* cubic Mg₂Ge: r²SCAN lattice contribution to the thermal conductivity at 300 K, maximized over direction (Boltzmann equation, r2SCAN functional) 10.14 W/mK
* ordered KTe₀.₅Se₁.₅ (P2₁/c): r2SCAN+rVV10 lattice contribution to the thermal conductivity at 300 K, maximized over direction (Boltzmann equation, r2SCAN functional) 0.83 W/mK
* BaAu₂GeSe₄ (I222): r2SCAN+rVV10 lattice contribution to the thermal conductivity at 300 K, maximized over direction (Boltzmann equation, r2SCAN functional) 1.45 W/mK
* Mg4Se3S (R3m): r²SCAN lattice contribution to the thermal conductivity at 300 K, maximized over direction (Boltzmann equation, r2SCAN functional) 19.09 W/mK